First-principles data

LaCuIn [P6$_3$/mmc, hexagonal], at the lattice parameters of LaZnIn
functional: DFT-r2SCAN
DOS within ~0.2 eV of E$_F$: 0.958 states/eV per atom